Calculated properties

Formula & Space group & Functional & Volume [Å³ per atom] \\
\hline
monoclinic Na$_3$PrPm$_2$S$_6$ & C2/m & r2SCAN & 24.4 \\
monoclinic Sr$_3$HfV$_2$O$_9$ & C2 & r2SCAN+U & 12.3 \\
monoclinic Ba$_8$PtN$_2$ & C2/c & r2SCAN+rVV10 & 49.5 \\
monoclinic SnGeI$_4$ & P2/m & r2SCAN+rVV10 & 38.1 \\